First-principles data

1. cubic Cu (Fm-3m), adsorbed P* on the (100) facet, unreconstructed vicinal (9 -1 1) face with terraces 11.4 Å across, ledges along [011] decorated with one P per 7.6 Å, each binding to 2 edge-row Cu and 2 terrace Cu: PBEsol vertical position with respect to the bulk-terminated step edge (positive upward) 1.26 angstrom, lateral position relative to the bulk-terminated step edge (lower-terrace side positive) -1.24 angstrom, minimum P-Cu distance 2.22 angstrom